Simulation summary

[HSE06-D3(BJ)//r2SCAN+rVV10] hydroxylated monoclinic ZrO2(001), with 7.5 bridging OH per nm², etch step *Zr + *OH + HCl(g) → *Zr-Cl + H2O(g) (HCl turning OH into H2O), 1.07 nm² slab model (remark: not checked against measurements; a better way to the gas may need less; no saddle was found; the barrier from the intact adsorbed state is unknown): overall energy barrier (largest increase from any state to a subsequent one, including desorption) = 1.07 eV
[rev-vdW-DF2] decomposition of surface-bound BH3 to surface-bound BH2 and H on Rh(111) with 23.8 coadsorbed B atoms per nm², lateral cell area: 1.01 nm² (remark: not checked against measurements; the surface itself rearranges; the layer rearranges into a lower form than its reference; an adsorbed state may be short-lived; the layer has a lower arrangement that the search missed): reaction energy relative to isolated adsorbed species, without coadsorbate interactions = 0.02 eV